Relaxed structures from a DFT study of interstitial Li at the Frank partial of interstitial type in Si (Fd-3m)

They can include metastable forms and reference structures, such as a clean host or a free molecule. Learned potentials proposed many of the starting structures, and made any amorphous part.

The defect in the dipole's cell (LiSi624, net moment 1 μB), relaxed in r2SCAN:
625
Lattice="20.0514 -20.3168 -0.0005 20.2121 20.3168 -0.0013 0 0 15.3992" pbc="T T T"
Si 25.353 -12.395 0.019
Si 18.639 -9.759 0.016
Si 14.107 -9.157 0.002
Si 20.889 -9.014 0.037
Si 14.131 -6.765 0.041
Si 25.554 6.781 0.038
Si 18.801 9.019 0.037
Si 25.586 9.173 0.001
Si 21.05 9.767 0.015
Si 14.339 12.397 0.016
Si 25.368 -10.051 0.057
Si 27.654 -9.523 0.1
Si 27.651 -7.141 0.116
Si 20.914 -6.663 0.077
Si 29.917 -6.564 0.127
Si 23.193 -5.979 0.098
Si 16.363 -5.896 0.065
Si 23.231 -3.604 0.137
Si 16.379 -3.517 0.117
Si 11.801 -2.809 0.118
Si 18.655 -2.74 0.127
Si 21.026 2.745 0.127
Si 27.845 2.849 0.073
Si 23.301 3.527 0.116
Si 16.448 3.605 0.139
Si 23.323 5.906 0.065
Si 16.493 5.98 0.098
Si 9.774 6.561 0.13
Si 18.772 6.668 0.077
Si 12.038 7.143 0.118
Si 12.037 9.524 0.1
Si 14.322 10.054 0.056
Si 29.939 -4.168 0.165
Si 25.518 -2.901 0.163
Si 18.704 -0.369 0.191
Si 20.977 0.373 0.19
Si 14.162 2.896 0.166
Si 9.755 4.164 0.175
Si 25.486 -0.483 0.279
Si 14.174 0.476 0.279
Si 11.915 -0.294 0.424
Si 27.744 0.266 0.397
Si 31.48 1.334 1.441
Si 8.304 -1.342 1.471
Si 6.016 -1.14 1.595
Si 33.749 -1.127 1.646
Si 33.751 1.137 1.603
Si 19.752 -19.149 1.746
Si 35.859 -1.954 1.733
Si 5.956 1.122 1.653
Si 3.846 1.953 1.736
Si 37.818 1.981 1.727
Si 22.093 18.345 1.729
Si 19.946 19.156 1.746
Si 17.555 -15.994 1.833
Si 6.396 -4.774 1.838
Si 8.512 -3.638 1.838
Si 31.203 3.656 1.825
Si 33.316 4.794 1.838
Si 22.138 16.003 1.832
Si 24.115 -16.063 1.867
Si 19.751 -15.204 1.851
Si 26.438 -13.253 1.943
Si 13.066 -13.196 1.865
Si 19.746 -12.872 1.895
Si 15.254 -12.227 1.885
Si 21.982 -12.147 1.917
Si 15.262 -9.868 1.923
Si 10.803 -9.567 1.889
Si 17.492 -9.018 1.945
Si 10.863 -7.193 1.885
Si 33.335 -4.739 1.892
Si 35.631 -4.253 1.865
Si 6.359 4.738 1.896
Si 28.827 7.215 1.88
Si 22.199 9.027 1.944
Si 28.892 9.589 1.887
Si 24.429 9.881 1.922
Si 17.71 12.152 1.916
Si 24.441 12.239 1.884
Si 19.945 12.88 1.894
Si 26.626 13.215 1.863
Si 13.254 13.253 1.941
Si 19.943 15.211 1.85
Si 28.738 -10.441 2.029
Si 22.003 -9.811 1.959
Si 24.28 -9.187 1.984
Si 31.001 -7.495 2.038
Si 24.3 -6.824 2.02
Si 17.511 -6.656 1.986
Si 26.582 -6.21 2.045
Si 12.976 -6.022 1.969
Si 19.774 -5.885 2.006
Si 12.97 -3.589 2.034
Si 19.805 -3.522 2.048
Si 15.227 -2.732 2.049
Si 24.447 2.736 2.049
Si 19.877 3.528 2.048
Si 26.694 3.616 2.034
Si 19.913 5.891 2.005
Si 26.713 6.048 1.967
Si 13.105 6.208 2.046
Si 22.174 6.665 1.986
Si 15.386 6.826 2.02
Si 8.691 7.496 2.04
Si 15.411 9.189 1.983
Si 17.686 9.816 1.959
Si 10.953 10.442 2.029
Si 26.61 -3.803 2.081
Si 28.895 -3.187 2.129
Si 22.092 -2.795 2.066
Si 22.11 -0.419 2.123
Si 17.567 0.422 2.123
Li 29.109 1.9 2.132
Si 17.591 2.798 2.066
Si 10.79 3.156 2.135
Si 13.068 3.801 2.082
Si 15.303 -0.338 2.176
Si 24.373 0.343 2.179
Si 28.803 -0.754 2.444
Si 10.878 0.719 2.423
Si 8.829 -0.071 3.333
Si 30.883 0.067 3.314
Si 5.04 -1.933 3.542
Si 32.554 -1.6 3.567
Si 2.886 -1.163 3.644
Si 36.825 1.168 3.646
Si 7.156 1.593 3.573
Si 34.675 1.947 3.561
Si 20.762 -18.345 3.677
Si 36.849 -1.146 3.659
Si 2.848 1.151 3.66
Si 18.935 18.351 3.676
Si 20.827 -16.002 3.772
Si 23.045 -15.264 3.795
Si 16.462 -15.224 3.765
Si 23.073 -12.951 3.839
Si 16.42 -12.902 3.807
Si 18.635 -12.099 3.824
Si 11.95 -10.224 3.814
Si 9.713 -6.541 3.8
Si 5.191 -4.222 3.753
Si 9.736 -4.153 3.786
Si 32.25 -3.883 3.813
Si 7.443 3.879 3.817
Si 29.954 4.179 3.793
Si 34.505 4.235 3.759
Si 29.98 6.568 3.792
Si 32.11 7.73 3.794
Si 27.744 10.242 3.814
Si 21.058 12.108 3.823
Si 27.797 12.606 3.793
Si 23.272 12.913 3.805
Si 16.619 12.955 3.839
Si 23.234 15.236 3.763
Si 16.65 15.268 3.794
Si 18.866 16.008 3.771
Si 25.354 -12.395 3.869
Si 25.369 -10.051 3.907
Si 18.64 -9.758 3.866
Si 14.107 -9.156 3.851
Si 20.89 -9.013 3.887
Si 14.131 -6.765 3.891
Si 20.915 -6.662 3.927
Si 23.194 -5.977 3.948
Si 16.363 -5.896 3.915
Si 23.323 5.907 3.915
Si 16.493 5.98 3.948
Si 18.772 6.668 3.927
Si 25.554 6.78 3.891
Si 18.801 9.019 3.887
Si 25.587 9.173 3.851
Si 21.05 9.767 3.866
Si 14.322 10.054 3.906
Si 14.339 12.397 3.868
Si 27.654 -9.523 3.951
Si 27.651 -7.141 3.968
Si 29.917 -6.563 3.979
Si 29.937 -4.166 4.028
Si 23.233 -3.602 3.989
Si 16.379 -3.517 3.966
Si 25.52 -2.897 4.018
Si 11.801 -2.809 3.968
Si 18.655 -2.74 3.977
Si 18.704 -0.369 4.041
Si 20.977 0.373 4.042
Si 21.026 2.745 3.977
Si 14.162 2.896 4.016
Si 27.828 2.876 4.036
Si 23.3 3.527 3.968
Si 16.448 3.605 3.989
Si 9.755 4.164 4.025
Si 9.774 6.561 3.98
Si 12.038 7.143 3.968
Si 12.037 9.524 3.951
Si 25.499 -0.476 4.129
Si 14.174 0.476 4.129
Si 11.916 -0.294 4.273
Si 27.755 0.292 4.287
Si 8.304 -1.342 5.32
Si 31.393 1.347 5.313
Si 6.016 -1.14 5.445
Si 33.679 1.144 5.447
Si 33.738 -1.117 5.504
Si 5.956 1.122 5.503
Si 19.754 -19.149 5.599
Si 35.848 -1.949 5.583
Si 3.846 1.953 5.586
Si 37.821 1.98 5.583
Si 22.093 18.345 5.579
Si 19.947 19.156 5.597
Si 24.115 -16.063 5.717
Si 17.556 -15.994 5.685
Si 19.751 -15.203 5.702
Si 13.065 -13.203 5.716
Si 19.746 -12.872 5.746
Si 15.25 -12.228 5.736
Si 10.803 -9.569 5.739
Si 10.862 -7.194 5.735
Si 6.395 -4.774 5.688
Si 33.333 -4.735 5.745
Si 35.628 -4.249 5.715
Si 8.512 -3.638 5.688
Si 31.177 3.641 5.69
Si 6.359 4.738 5.746
Si 33.292 4.786 5.688
Si 28.831 7.208 5.735
Si 28.893 9.584 5.736
Si 24.441 12.24 5.734
Si 19.945 12.88 5.744
Si 26.625 13.216 5.713
Si 19.943 15.211 5.701
Si 22.138 16.002 5.682
Si 26.438 -13.253 5.793
Si 21.982 -12.146 5.767
Si 15.261 -9.87 5.773
Si 22.004 -9.811 5.809
Si 24.28 -9.186 5.834
Si 17.491 -9.018 5.795
Si 17.511 -6.656 5.836
Si 12.976 -6.023 5.819
Si 26.709 6.054 5.824
Si 22.175 6.665 5.837
Si 22.199 9.027 5.794
Si 15.411 9.189 5.833
Si 17.686 9.816 5.809
Si 24.429 9.881 5.773
Si 17.71 12.151 5.767
Si 13.253 13.256 5.792
Si 28.738 -10.441 5.879
Si 31 -7.495 5.89
Si 24.302 -6.823 5.87
Si 26.583 -6.206 5.896
Si 19.774 -5.885 5.856
Si 26.618 -3.799 5.932
Si 12.969 -3.59 5.883
Si 19.805 -3.522 5.898
Si 22.092 -2.794 5.917
Si 15.226 -2.732 5.899
Si 24.438 2.736 5.905
Si 17.59 2.798 5.916
Si 19.877 3.528 5.899
Si 26.676 3.627 5.943
Si 13.068 3.801 5.931
Si 19.913 5.891 5.855
Si 13.105 6.208 5.896
Si 15.386 6.826 5.87
Si 8.691 7.496 5.89
Si 10.953 10.443 5.879
Si 28.897 -3.154 5.983
Si 22.114 -0.419 5.974
Si 15.302 -0.339 6.026
Si 24.378 0.342 6.031
Si 17.567 0.422 5.974
Si 10.79 3.156 5.985
Si 28.814 -0.715 6.281
Si 10.878 0.719 6.273
Si 8.829 -0.071 7.183
Si 30.865 0.078 7.178
Si 5.042 -1.933 7.393
Si 32.535 -1.59 7.422
Si 7.156 1.593 7.423
Si 34.653 1.941 7.394
Si 20.765 -18.345 7.528
Si 2.887 -1.163 7.494
Si 36.846 -1.144 7.508
Si 2.85 1.151 7.511
Si 36.808 1.169 7.491
Si 18.932 18.352 7.525
Si 20.827 -16.002 7.622
Si 23.044 -15.264 7.645
Si 16.456 -15.227 7.614
Si 9.713 -6.542 7.65
Si 5.191 -4.223 7.603
Si 9.735 -4.153 7.636
Si 29.951 4.165 7.637
Si 34.498 4.231 7.602
Si 29.98 6.554 7.649
Si 32.107 7.725 7.644
Si 27.797 12.605 7.642
Si 23.234 15.236 7.613
Si 16.648 15.27 7.643
Si 18.865 16.009 7.62
Si 23.073 -12.951 7.689
Si 16.418 -12.904 7.656
Si 25.353 -12.394 7.718
Si 18.633 -12.1 7.674
Si 11.949 -10.229 7.665
Si 18.639 -9.759 7.716
Si 14.106 -9.159 7.701
Si 20.89 -9.013 7.737
Si 14.13 -6.767 7.74
Si 32.247 -3.876 7.665
Si 7.443 3.879 7.667
Si 25.554 6.785 7.747
Si 18.801 9.019 7.737
Si 25.585 9.176 7.702
Si 21.05 9.767 7.715
Si 27.745 10.241 7.663
Si 21.058 12.108 7.673
Si 14.338 12.398 7.718
Si 23.272 12.914 7.655
Si 16.618 12.956 7.688
Si 25.368 -10.051 7.757
Si 27.654 -9.522 7.801
Si 27.651 -7.14 7.817
Si 20.915 -6.662 7.777
Si 29.915 -6.558 7.828
Si 23.194 -5.976 7.798
Si 16.363 -5.897 7.765
Si 23.236 -3.601 7.838
Si 16.378 -3.517 7.816
Si 11.801 -2.809 7.818
Si 18.655 -2.74 7.827
Si 21.024 2.745 7.829
Si 27.891 2.815 7.833
Si 23.297 3.527 7.824
Si 16.447 3.605 7.838
Si 23.323 5.907 7.766
Si 16.493 5.98 7.798
Si 9.774 6.561 7.83
Si 18.772 6.668 7.777
Si 12.038 7.143 7.817
Si 12.037 9.525 7.801
Si 14.322 10.055 7.756
Si 29.935 -4.161 7.873
Si 25.522 -2.893 7.866
Si 18.705 -0.369 7.891
Si 20.978 0.373 7.892
Si 14.162 2.896 7.866
Si 9.755 4.164 7.875
Si 25.51 -0.473 7.981
Si 14.174 0.475 7.979
Si 11.915 -0.294 8.123
Si 27.767 0.299 8.125
Si 8.305 -1.342 9.17
Si 31.389 1.352 9.166
Si 6.017 -1.14 9.295
Si 33.676 1.146 9.295
Si 19.749 -19.149 9.446
Si 35.847 -1.948 9.433
Si 33.738 -1.116 9.35
Si 5.957 1.122 9.353
Si 3.848 1.953 9.436
Si 37.814 1.979 9.427
Si 22.093 18.345 9.428
Si 19.946 19.156 9.445
Si 17.552 -15.995 9.533
Si 6.396 -4.775 9.537
Si 8.512 -3.638 9.538
Si 31.178 3.647 9.537
Si 33.294 4.785 9.536
Si 19.942 15.211 9.55
Si 22.137 16.003 9.532
Si 24.115 -16.063 9.567
Si 19.748 -15.204 9.551
Si 26.439 -13.253 9.642
Si 13.066 -13.205 9.565
Si 19.745 -12.873 9.595
Si 15.25 -12.229 9.585
Si 21.981 -12.147 9.617
Si 15.261 -9.87 9.623
Si 10.803 -9.571 9.589
Si 17.491 -9.018 9.644
Si 10.862 -7.195 9.585
Si 33.332 -4.734 9.592
Si 35.628 -4.248 9.564
Si 6.36 4.738 9.596
Si 28.829 7.208 9.583
Si 22.199 9.028 9.644
Si 28.891 9.584 9.587
Si 24.428 9.884 9.623
Si 17.71 12.152 9.616
Si 24.441 12.241 9.584
Si 19.945 12.88 9.594
Si 26.626 13.215 9.563
Si 13.252 13.257 9.641
Si 28.738 -10.441 9.729
Si 22.003 -9.811 9.659
Si 24.28 -9.186 9.683
Si 31 -7.494 9.737
Si 24.302 -6.823 9.719
Si 17.511 -6.656 9.686
Si 26.583 -6.206 9.745
Si 12.975 -6.024 9.669
Si 19.774 -5.885 9.705
Si 12.969 -3.591 9.733
Si 19.806 -3.522 9.747
Si 15.226 -2.733 9.748
Si 24.458 2.738 9.749
Si 19.874 3.528 9.748
Si 26.712 3.603 9.737
Si 19.912 5.891 9.705
Si 26.715 6.037 9.669
Si 13.105 6.208 9.745
Si 22.174 6.666 9.686
Si 15.386 6.827 9.719
Si 8.691 7.496 9.74
Si 15.41 9.19 9.683
Si 17.686 9.817 9.658
Si 10.953 10.444 9.728
Si 26.619 -3.799 9.78
Si 28.897 -3.153 9.832
Si 22.093 -2.794 9.766
Si 22.117 -0.418 9.823
Si 17.566 0.422 9.823
Si 17.589 2.798 9.766
Si 10.79 3.156 9.835
Si 13.068 3.801 9.781
Si 15.302 -0.339 9.876
Si 24.381 0.344 9.877
Si 28.811 -0.715 10.121
Si 10.879 0.719 10.123
Si 8.829 -0.071 11.033
Si 30.863 0.075 11.024
Si 5.041 -1.933 11.242
Si 34.655 1.941 11.24
Si 32.536 -1.59 11.268
Si 2.887 -1.163 11.343
Si 36.809 1.169 11.34
Si 7.157 1.593 11.273
Si 20.763 -18.345 11.374
Si 36.848 -1.145 11.356
Si 2.849 1.151 11.359
Si 18.934 18.351 11.374
Si 20.827 -16.002 11.471
Si 23.044 -15.264 11.494
Si 16.456 -15.227 11.464
Si 23.073 -12.951 11.539
Si 16.418 -12.904 11.506
Si 18.633 -12.1 11.524
Si 11.949 -10.229 11.515
Si 9.713 -6.542 11.5
Si 5.191 -4.223 11.453
Si 9.735 -4.153 11.486
Si 32.248 -3.876 11.513
Si 7.443 3.879 11.517
Si 29.951 4.166 11.483
Si 34.498 4.231 11.451
Si 29.98 6.554 11.497
Si 32.107 7.724 11.492
Si 25.586 9.174 11.55
Si 27.745 10.241 11.514
Si 21.058 12.108 11.523
Si 27.797 12.605 11.493
Si 23.272 12.914 11.505
Si 16.618 12.956 11.537
Si 23.234 15.236 11.463
Si 16.648 15.269 11.492
Si 18.865 16.009 11.47
Si 25.353 -12.395 11.568
Si 25.368 -10.052 11.606
Si 18.639 -9.759 11.566
Si 27.654 -9.523 11.65
Si 14.105 -9.159 11.551
Si 20.889 -9.013 11.587
Si 14.13 -6.767 11.591
Si 20.915 -6.662 11.627
Si 23.194 -5.976 11.647
Si 16.363 -5.897 11.615
Si 23.324 5.906 11.614
Si 16.493 5.98 11.648
Si 18.771 6.668 11.627
Si 25.555 6.782 11.586
Si 18.8 9.019 11.586
Si 12.037 9.525 11.65
Si 21.05 9.767 11.565
Si 14.322 10.055 11.606
Si 14.339 12.398 11.566
Si 27.651 -7.141 11.666
Si 29.916 -6.56 11.677
Si 29.936 -4.163 11.719
Si 23.236 -3.601 11.687
Si 16.378 -3.517 11.666
Si 25.522 -2.894 11.714
Si 11.801 -2.809 11.668
Si 18.655 -2.74 11.676
Si 18.704 -0.369 11.74
Si 20.977 0.373 11.739
Si 21.025 2.745 11.676
Si 27.891 2.814 11.662
Si 14.162 2.896 11.716
Si 23.299 3.526 11.662
Si 16.447 3.605 11.688
Si 9.755 4.164 11.725
Si 9.774 6.561 11.68
Si 12.038 7.143 11.667
Si 25.512 -0.474 11.827
Si 14.174 0.475 11.828
Si 11.915 -0.294 11.973
Si 27.769 0.299 11.968
Si 8.304 -1.342 13.02
Si 31.392 1.349 13.008
Si 6.016 -1.14 13.145
Si 33.679 1.144 13.14
Si 33.742 -1.118 13.195
Si 5.956 1.122 13.202
Si 19.753 -19.149 13.294
Si 35.851 -1.949 13.281
Si 3.846 1.953 13.285
Si 37.82 1.98 13.273
Si 22.094 18.345 13.278
Si 19.947 19.156 13.294
Si 24.115 -16.063 13.416
Si 17.555 -15.995 13.381
Si 19.751 -15.204 13.401
Si 13.065 -13.204 13.414
Si 19.746 -12.872 13.444
Si 15.25 -12.228 13.434
Si 10.803 -9.57 13.439
Si 10.862 -7.194 13.435
Si 6.395 -4.774 13.387
Si 33.334 -4.736 13.44
Si 35.629 -4.249 13.414
Si 8.512 -3.638 13.388
Si 31.177 3.643 13.382
Si 6.359 4.738 13.445
Si 33.292 4.785 13.385
Si 28.831 7.208 13.431
Si 28.892 9.584 13.438
Si 24.441 12.24 13.434
Si 19.945 12.88 13.444
Si 26.625 13.216 13.413
Si 19.943 15.211 13.399
Si 22.138 16.003 13.382
Si 26.438 -13.253 13.492
Si 21.982 -12.146 13.467
Si 15.261 -9.87 13.473
Si 22.004 -9.811 13.508
Si 24.28 -9.186 13.533
Si 17.491 -9.018 13.494
Si 17.511 -6.656 13.536
Si 12.976 -6.023 13.519
Si 26.687 3.618 13.544
Si 26.712 6.049 13.515
Si 22.175 6.665 13.535
Si 22.199 9.027 13.493
Si 15.41 9.189 13.532
Si 17.686 9.816 13.508
Si 24.429 9.881 13.472
Si 17.71 12.151 13.465
Si 13.253 13.255 13.49
Si 28.738 -10.442 13.578
Si 31.001 -7.495 13.586
Si 24.302 -6.823 13.568
Si 26.583 -6.207 13.594
Si 19.773 -5.886 13.555
Si 26.618 -3.799 13.628
Si 12.969 -3.59 13.583
Si 19.805 -3.522 13.597
Si 22.092 -2.795 13.614
Si 15.226 -2.732 13.598
Si 24.444 2.736 13.595
Si 17.59 2.798 13.616
Si 19.877 3.528 13.597
Si 13.067 3.801 13.631
Si 19.913 5.891 13.555
Si 13.105 6.208 13.595
Si 15.386 6.826 13.569
Si 8.691 7.496 13.589
Si 10.953 10.442 13.578
Si 28.899 -3.16 13.678
Si 22.112 -0.419 13.671
Si 15.302 -0.339 13.726
Si 24.376 0.342 13.72
Si 17.567 0.422 13.673
Si 10.79 3.156 13.684
Si 28.821 -0.72 13.962
Si 10.878 0.719 13.973
Si 8.829 -0.071 14.883
Si 30.875 0.068 14.865
Si 5.041 -1.933 15.092
Si 32.546 -1.596 15.116
Si 7.155 1.593 15.122
Si 34.667 1.945 15.078
Si 20.763 -18.345 15.225
Si 2.886 -1.163 15.193
Si 36.85 -1.145 15.204
Si 2.849 1.151 15.21
Si 36.819 1.169 15.187
Si 18.936 18.351 15.223
Si 20.827 -16.002 15.321
Si 23.045 -15.264 15.344
Si 16.461 -15.225 15.313
Si 9.713 -6.541 15.35
Si 5.191 -4.223 15.303
Si 9.736 -4.153 15.336
Si 29.95 4.171 15.328
Si 34.503 4.232 15.296
Si 29.98 6.561 15.349
Si 32.109 7.728 15.341
Si 27.797 12.606 15.342
Si 23.234 15.236 15.312
Si 16.65 15.268 15.341
Si 18.866 16.008 15.32
Si 23.073 -12.951 15.389
Si 16.419 -12.903 15.355
Si 18.634 -12.099 15.373
Si 11.95 -10.226 15.365
Si 32.252 -3.881 15.364
Si 7.443 3.879 15.367
Si 27.744 10.243 15.362
Si 21.058 12.108 15.373
Si 23.272 12.913 15.355
Si 16.619 12.955 15.387
